Calculated properties

[r²SCAN] Y12In3Al in P4/mmm, neutral In-on-Y antisite (site 5 of 5), 32-atom cell: density of states N(E) averaged over approximately EF ± 0.4 eV = 1.085 states/eV per atom
[HSE06] strontium gold antimonide (Sr2AuSb) in P4/mmm, neutral Au self-interstitial, 32-atom cell: density of states N(E) averaged over approximately EF ± 0.4 eV = 0.247 states/eV per atom
[HSE06] Sc2Pt3Al in R-3m, neutral Sc-on-Al antisite, 24-atom cell: density of states N(E) averaged over approximately EF ± 0.4 eV = 0.399 states/eV per atom
[r²SCAN+D3(BJ)] niobium vanadium sulfide (NbV3S12) in P1: density of states N(E) averaged over approximately EF ± 0.4 eV = 0.347 states/eV per atom, near-EF spin polarization = 47.52 %, maximum local spin moment = 1.119 Bohr magnetons
[r²SCAN+D3(BJ)-ATM] ordered VW0.5Mo0.5S4 in P-6m2: density of states N(E) averaged over approximately EF ± 0.4 eV = 0.175 states/eV per atom, near-EF spin polarization = -56.73 %, maximum local spin moment = 0.952 Bohr magnetons
[N12] ordered In0.4Ga0.6Sb in F222: density of states N(E) averaged over approximately EF ± 0.4 eV = 0.432 states/eV per atom
[LDA] Cr3Si4 in I4/mmm: density of states N(E) averaged over approximately EF ± 0.4 eV = 0.394 states/eV per atom
[r²SCAN] Rh3PtAl4 in P4/mmm, neutral Pt vacancy, 32-atom cell: density of states N(E) averaged over approximately EF ± 0.4 eV = 0.293 states/eV per atom
[HSE06] intermetallic ScPt12Sn3 in P4/mmm, neutral interstitial H atom, 32-atom cell: density of states N(E) averaged over approximately EF ± 0.4 eV = 0.289 states/eV per atom
[HSE03] Ag3Al4Co4CuNi4 in Immm (remark: doubtful: it relaxed to a cell whose proportions differ from the given one's by over 8%): density of states N(E) averaged over approximately EF ± 0.4 eV = 0.345 states/eV per atom, near-EF spin polarization = -6.66 %, maximum local spin moment = 1.941 Bohr magnetons, ΔH_mix relative to AlCoNiCu (Pmmm) and AlCoNiAg (Pmmm) = 4.287 meV per atom
[BEEF-vdW] intermetallic BaPdSn3 in I4mm: density of states N(E) averaged over approximately EF ± 0.4 eV = 0.358 states/eV per atom
[r²SCAN+SOC] Ge5Si2Sn5 in Pm: density of states N(E) averaged over approximately EF ± 0.4 eV = 0.045 states/eV per atom
[rev-vdW-DF2] 4Hc-tantalum diselenide in P63mc, Te replacing Se (site 2 of 4), 1 in 24: density of states N(E) averaged over approximately EF ± 0.4 eV = 0.673 states/eV per atom
[LDA] 2H-niobium disulfide: density of states N(E) averaged over approximately EF ± 0.4 eV = 0.716 states/eV per atom
[HISS] zirconium cobalt silicide (ZrCoSi3) in Cmmm: density of states N(E) averaged over approximately EF ± 0.4 eV = 0.218 states/eV per atom
[PBEsol] intermetallic HfZr12Al3 in P4/mmm, neutral Hf-on-Al antisite defect (site 1 of 2), 32-atom cell: density of states N(E) averaged over approximately EF ± 0.4 eV = 1.119 states/eV per atom
[r²SCAN+rVV10] intermetallic Sr2Au3AgGa4 in P-4m2, neutral Sr vacancy, 30-atom cell: density of states N(E) averaged over approximately EF ± 0.4 eV = 0.417 states/eV per atom
[PBEsol] niobium telluride (NbTe3), Ta replacing Nb in a sheet, 1 in 8: density of states N(E) averaged over approximately EF ± 0.4 eV = 0.461 states/eV per atom
[PBEsol] As2NRu2Sr2 in C2/m, P replacing As, 1 in 8: density of states N(E) averaged over approximately EF ± 0.4 eV = 0.486 states/eV per atom
[r²SCAN-L] tantalum molybdenum nitride (TaMoN) in P4/nmm, Re replacing Ta, 1 in 8: density of states N(E) averaged over approximately EF ± 0.4 eV = 0.338 states/eV per atom
[TASK] magnesium copper selenide (Mg4CuSe5) in Immm: density of states N(E) averaged over approximately EF ± 0.4 eV = 0.332 states/eV per atom
[optB88-vdW] Sr2Ag4BiSb3 in C222, Ga substituting for Sb (4-fold site), 1 in 9: density of states N(E) averaged over approximately EF ± 0.4 eV = 0.281 states/eV per atom
[r²SCAN+D3(BJ)+SOC] intermetallic Cu5Hg2Ga in Fmmm: density of states N(E) averaged over approximately EF ± 0.4 eV = 0.234 states/eV per atom
[r²SCAN] intermetallic PtAgCu5Al in R3m, Mg replacing Ag, 1 in 4: density of states N(E) averaged over approximately EF ± 0.4 eV = 0.328 states/eV per atom
[r²SCAN] Fe2MnSnN in P4/mmm: density of states N(E) averaged over approximately EF ± 0.4 eV = 0.654 states/eV per atom, near-EF spin polarization = -55.64 %, maximum local spin moment = 3.251 Bohr magnetons
[vdW-DF] YIr2GaSi in P4/nmm, Lu substituting for Y, 1 in 8: density of states N(E) averaged over approximately EF ± 0.4 eV = 0.468 states/eV per atom
[r²SCAN] intermetallic BaCu2Al3 in Cmcm, Au replacing Cu, 1 in 8: density of states N(E) averaged over approximately EF ± 0.4 eV = 0.260 states/eV per atom
[PBEsol] Ni9Al2Ge in P4/mmm: density of states N(E) averaged over approximately EF ± 0.4 eV = 0.927 states/eV per atom, near-EF spin polarization = -17.86 %, maximum local spin moment = 0.218 Bohr magnetons
[BEEF-vdW] BHf4In2N in P-3m1, Se replacing B, 1 in 4: density of states N(E) averaged over approximately EF ± 0.4 eV = 0.378 states/eV per atom
[PBEsol] Li4CaSc3 in Cmmm: density of states N(E) averaged over approximately EF ± 0.4 eV = 1.294 states/eV per atom, Hill shear modulus = 16.98 GPa, Hill Young's modulus EH = 42.96 GPa, highest Γ-point phonon frequency of the simulation cell = 346.2 1/cm, ΔH_mix relative to Ca5Sc3 (Cmmm) and Li5Sc3 (Cmmm) = -20.50 meV per atom, Poisson's ratio (Hill) = 0.265
[optB88-vdW] intermetallic ZrIrGa5 in P4/mmm, Li replacing Ga (12-fold site), 1 in 20: density of states N(E) averaged over approximately EF ± 0.4 eV = 0.362 states/eV per atom
[LDA] intermetallic MgY2Zn2Cd2 in C2/m: density of states N(E) averaged over approximately EF ± 0.4 eV = 0.618 states/eV per atom